Simulation summary

a-Dy0.7Ga0.3O0.91N0.39/GaN / r2SCAN (remark: a learned potential made the glass) / mass density of the insulator: 7.595 g/cc / gate dielectric optical permittivity ε_opt: 4.425
Co (0001) on top of Al2SiO5 (001) / r2SCAN+rVV10 with HSE06 band edges / n-SBH: 3.64 eV
La (001) on top of TiAl-ended Ti3AlC (001) / r2SCAN+rVV10 / work of separation W_sep: 2.07 J/m2 / work of adhesion (lesser of the work of separation and twice the metal surface energy): 1.68 J/m2 / equilibrium contact angle: 0 degrees / separation between the metal and substrate slabs: 2.46 angstrom
TiAl (101) on top of CaZrO3 (001) / r2SCAN+rVV10 with HSE06 band edges / n-SBH: 1.01 eV